Computed values

formula & method & result \\
\hline
CH2NC(CH3)NCH2/δ-Ni2Si(100) (Ni-terminated, axes b < a < c) & rev-vdW-DF2 & shortest adsorbate-to-substrate C–Ni bond distance 2.00 angstrom; shortest adsorbate-to-substrate N–Si bond distance 1.84 angstrom; shortest adsorbate-to-substrate N–Ni bond distance 1.95 angstrom; length of the longest C-N bond within the adsorbed species 1.44 angstrom; intramolecular C–C bond length of the adsorbed species 1.50 angstrom \\
CH2CN adsorbed on Ni(111) & rev-vdW-DF2 & shortest adsorbate-to-substrate C–Ni bond distance 2.01 angstrom; shortest adsorbate-to-substrate N–Ni bond distance 1.90 angstrom; r(C–H) within the adsorbate 1.09 angstrom; intramolecular C–C bond length of the adsorbed species 1.42 angstrom; r(C–N) within the adsorbate 1.29 angstrom \\
CH2CCHCC adsorbate on the Al/Ni-terminated NiAl(110) facet & rev-vdW-DF2 & shortest adsorbate-to-substrate C–Ni bond distance 1.96 angstrom; shortest adsorbate-to-substrate C–Al bond distance 1.98 angstrom; length of the longest C-C bond within the adsorbed species 1.46 angstrom; length of the longest C-H bond within the adsorbed species 1.10 angstrom \\